DFT results

Within PBEsol, AuBiTe2O8 [P2, #3] is found to have a mean bond length between the Bi site and its 4 nearest neighbours of 2.254 Å.